Simulation summary

[r2SCAN+U] Tl2Cu3RuF12 (space group C2/m, monoclinic): opposite-spin valence band edge below the VBM = 0.67 eV, energy separation between the spin-up and spin-down conduction band minima = 0.78 eV